First-principles data

When Cu2PdSn (#11) is calculated with r²SCAN, the heat of formation is -0.18 eV atom⁻¹.